Simulation summary

At the r2SCAN meta-GGA level, an O atom (bonded to 4 Zn; 3.83 Å from the defect) at interstitial H (charge +1; as a hydroxyl; nearest metals Zn at 2.2 Å, Zn at 2.4 Å, Zn at 2.4 Å, Zn at 2.7 Å and In at 2.7 Å) in indium zinc oxide (amorphous, 1 In per 5 Zn) (remark: not checked against measurements; a learned potential made the glass; includes a lasting rearrangement of the glass; without the cell's charged background, about 0.2 eV higher per unit of positive charge; with the core hole its sign may differ) shows an initial-state O 1s core-level shift (CLS) from the mean O binding energy in the defect-free film of -0.09 eV and an initial-state O 1s core-level shift (CLS) from the same atom's binding energy in the pristine structure of 0.16 eV.
At the DD-r2SCAN level, the Y–Zn complex (Y_Al–Zn_Al) in aluminum nitride (AlN) (global-minimum configuration found for each charge state) (remark: not checked against measurements) shows a lowest eigenvalue of the elastic dipole tensor in charge state 0 (positive for lattice expansion) of 14.8 eV, an intermediate eigenvalue of the elastic dipole tensor in charge state 0 (positive for lattice expansion) of 24.7 eV and a P1 in the 0 charge state (elastic dipole principal values ordered P1 ≥ P2 ≥ P3, positive for dilatation of the crystal) of 26.0 eV.